First-principles data

reaction Co(iPr-amd)2* + H* → Co(iPr-amd)* + HiPr-amd* on Si-terminated CoSi2(111), HiPr-amd: N,N'-diisopropylacetamidine, iPr-amd: N,N'-diisopropylacetamidinate by harmonic transition-state theory on rev-vdW-DF2 (remark: this method missed its lab check on barriers; the saddle is only one stage's, and another may be higher; DFT didn't follow the whole path) → log10 of the forward rate constant in s⁻¹ at 200 °C, per site at unit coverages 0.6, log10 of the forward rate constant in s⁻¹ at 300 °C, per site at unit coverages 2.4, log10 of the forward rate constant in s⁻¹ at 400 °C, per site at unit coverages 3.8
hydrolytic Si–O bond cleavage in the titanium silicate cluster Si(OH)3-OTi(OH)3 with aqueous H3O⁺ as the acid, 1 M etchant, 3 more waters treated explicitly, associative channel by ωB97M-V/C-PCM//B3LYP-D4 (remark: this method missed its lab check; the metal has fewer neighbors than in many solids, so may react far more easily than its film; the metal may hold too few waters; forms with a further bridge, which can be much lower, were left out) → effective activation Gibbs energy at 25 °C (maximum rise above the lowest preceding minimum, reactants included) 52.5 kJ mol⁻¹, log₁₀(k_TST/s⁻¹) per bond (25 °C, [etchant] = 1 M) 3.6